First-principles data

FeCoAl [P3m1], (01-12) facet
functional: RPBE
adsorption energy of N by RPBE: -0.83 eV

monoclinic SrBiO3, K_i defect
functional: r2SCAN
remark: may include the filling of a band
binding energy of one added K atom: -1.58 eV
voltage for one added K atom: -1.58 V

Sr8Zr7RuO24 [P-1], (02-1) facet
functional: r2SCAN
ionization potential: 3.22 eV

Mn2Ni5Ge [Pbam], (041) facet
functional: r2SCAN
adsorption energy of H by r2SCAN: -0.763 eV

SrCu2O4 [P4/mnc]
functional: r2SCAN
magnetic moment: 0.00 μB/atom

Li2BaAu3 [Cmcm]
functional: r²SCAN+rVV10
shear modulus: 20 GPa
Young's modulus: 51 GPa

Sc2ZrO [Cmmm]
functional: r²SCAN+rVV10
volume: 17.5 Å³/atom

Mg3Ag2 [R-3m]
functional: r2SCAN
volume: 18.7 Å³/atom

Cu2SiSe2S [Cmc2_1]
functional: HSE06
computed least direct gap: 2.10 eV
computed band gap with spin-orbit coupling: 1.87 eV

LiTmCu4 [F-43m], (110) facet
functional: r2SCAN
remark: on (110), O next to Li and Tm, H to Cu and Tm
barrier to splitting adsorbed H2O in r2SCAN: 0.18 eV
transition-state energy for splitting H2O in r2SCAN: -0.822 eV

wolframite-type MgMoO4 [P2/c], element: O
functional: r2SCAN
energy of a vacancy of O in a face: 4.78 eV

YVO4 [I41/amd]
functional: r2SCAN
formation energy: -3.30 eV/atom

Mn3FeSi4 [R3]
functional: r2SCAN
magnetic moment: 0.90 μB/atom

Fe8Co2Ga [C2/m]
functional: r2SCAN
largest atomic moment: 2.87 μB
magnetisation: 2.21 T
size of the spin polarisation at Fermi level: 37 %
lead of parallel spins over the best other order: 119 meV per magnetic atom

Co4Ga3Ge [Im-3m]
functional: r2SCAN
remark: the magnetic order is undecided
largest atomic moment: 0.84 μB
magnetisation: 0.00 T
size of the spin polarisation at Fermi level: 0.00 %
lead of parallel spins over the best other order: -1 meV per magnetic atom

Ag16PdSn7Te16Se8 [Pm]
functional: r²SCAN+rVV10
shear modulus: 10 GPa
Young's modulus: 29 GPa

SnVO4 [I4_1md]
functional: r2SCAN
density: 5.90 g/cm³
energy above competing phases: 56 meV/atom
cohesive energy: 5.41 eV/atom

Ba3Lu2O6 [I4/mmm]
functional: HSE06
remark: or more
electron mass in HSE06, in the heaviest direction: 50 mₑ

Co2P2O7 [P2_1/c]
functional: r²SCAN+U+rVV10
largest atomic moment: 2.62 μB
magnetisation: 0.00 T
lead of parallel spins over the best other order: -3 meV per magnetic atom

Tm13In2 [C2/m]
functional: r2SCAN
density: 9.36 g/cm³
energy above competing phases: 45 meV/atom
states at Fermi level: 0.95 per eV per atom

MgBeSn2P4 [I-4], Ag on Be's site
functional: r²SCAN, against HSE06's band edges
defect's donor level, below the conduction-band bottom: 1.79 eV
defect's acceptor level, above the valence-band top: 0.59 eV
defect's deepest level, from the nearer band edge: 0.59 eV
peak of the defect's emission: 1.16 eV
defect's classical barrier to capture: 2.88 eV

Mo5B3 [I4/mcm]
functional: r2SCAN
density: 9.05 g/cm³
energy above competing phases: 24 meV/atom
cohesive energy: 6.21 eV/atom
states at Fermi level: 0.48 per eV per atom

Hf5Zn3 [P4/mmm]
functional: r2SCAN
volume: 19.1 Å³/atom

K2Sr(CO3)2 [R-3m]
functional: the study of doping limits (r²SCAN+rVV10, against HSE06's band edges)
n-type doping limit below the conduction-band bottom: 1.74 eV
p-type doping limit above the valence-band top: 0.83 eV

Mg2Ga2Se3S2 [P-3m1]
functional: DD-r²SCANH with spin-orbit coupling
computed band gap: 1.95 eV

Ni2SnO4 [Fd-3m]
functional: r²SCAN+U
bulk modulus: 185 GPa

HP3-SiS2, Co_Si defect
functional: r²SCAN, against HSE06's band edges
defect's donor level, below the conduction-band bottom: 3.53 eV
defect's acceptor level, above the valence-band top: 1.45 eV
defect's deepest level, from the nearer band edge: 1.64 eV

hexagonal FeGe, (10-13) facet
functional: r2SCAN
work function: 4.67 eV

Zr4CN3 [R-3m], (01-15) facet
functional: PBEsol
work function: 3.12 eV

Hf2ZrSi2 [P4/mbm], (301) surface
functional: r2SCAN
surface energy: 2.24 J/m2

Zn2Sc2O5 [R3m]
functional: r²SCAN+rVV10
volume: 12.1 Å³/atom

ordered Cu2Hg0.6Zn0.4SnS4 [C2]
functional: HSE06
density: 5.14 g/cm³
energy above competing phases: 2 meV/atom